Calculated properties

Compound	Symmetry	Functional	Remark	Result
zinc-blende InP	F-43m	HSE06	-	HSE06 hole complexity factor 2.1; HSE06 hole effective mass along the lightest direction 0.55 m_0; HSE06 hole effective mass along the heaviest direction 0.55 m_0; min[E_VB1(k) − E_VB2(k)] for the top two valence bands near the VBM (HSE06) 0.00 eV; assured hole Fermi surface complexity factor (HSE06) 2.1; assured valence-band density of states effective mass at the HSE06 level 0.89 m_0
Sm2(SeO3)3	P-1	HSE06	4f levels left out	computed smallest direct band-gap energy Eg,dir 5.34 eV; computed band gap including spin-orbit coupling 5.29 eV